Q: What does r²SCAN give for Rb2SeBr4 (I4/mmm, #139)?
A: The average volume per atom is 38.5 Å^3/atom.

Task: estimate the HSE06 result for MnAsS4 (C2/m, #12).
Answer: electronic DOS in a window of about ±0.2 eV centered on the Fermi energy 0.138 states/eV per atom, spin polarization near the Fermi level -20.71 % and maximum spin magnetic moment on a single atom 3.172 μ_B

As measured, unstrained WSrO4 (I41/a) has a static permittivity of 7.9 (ceramic, microwave frequency).
Q: What does PBEsol give for scheelite WSrO4 (uniaxial strain ε = +1.5% along [110])?
A: The static relative permittivity is 9.6.

Task: estimate the HSE06 result for Sc4PdNi2Cu (R-3m) (+4.5% shear strain between [0001] and [1-100]).
Answer: lowest optical-branch frequency at the BZ center (negative for an imaginary mode) 61.15 cm⁻¹